DFT results

Task: estimate the HSE06 hybrid DFT result for SrTaNbO4 (Pmc21).
Answer: formation energy -2.71 eV per atom

Task: estimate the anisotropic Eliashberg theory in r2SCAN result for La2SiO (P4/nmm) (spin-orbit: if heavy).
Answer: superconducting temperature by anisotropic Eliashberg theory in r2SCAN, with any correction for spin-orbit coupling 0.2 K